First-principles data

Compound  Symmetry  Method  Remark  Energy of formation [eV/atom]
MgGa$_{2}$GeN$_{4}$  I$\bar{4}$2m  PBEsol+D3(BJ)  doubtful: it includes the strain energy of another functional's geometry  -0.73
NaAg$_{2}$TlCl$_{6}$  R3  WC  -  -0.88
Hf$_{2}$N$_{2}$Se  P6$_{3}$/mmc  HSE06  -  -1.79
Li$_{2}$PbGeSe$_{2}$S$_{2}$  Fmm2  HSE06  -  -0.86
Lu$_{2}$TiNbGe$_{2}$  P$\bar{4}$m2  HSE06  -  -0.77
LaIr$_{2}$In$_{2}$  I4/mmm  vdW-DF3-opt2  -  -0.27
Na$_{2}$CuAsS$_{4}$  I$\bar{4}$2m  PBEsol  -  -0.50
MnZn$_{2}$CoSe$_{4}$  P$\bar{4}$2m  revTPSS  doubtful: it includes the strain energy of another functional's geometry  -0.33
TiTaNi$_{2}$Al$_{4}$  Pmm2  LDA  doubtful: it includes the strain energy of another functional's geometry  -0.32
ScCuHfS$_{4}$  Imma  PET-OMAD-S (machine-learned potential)  -  -1.48
Ta$_{2}$VN$_{3}$  Ima2  PBEsol  -  -1.25
LaYCd2  Fm-3m  PET-OMat-S (machine-learned potential)  -  -0.33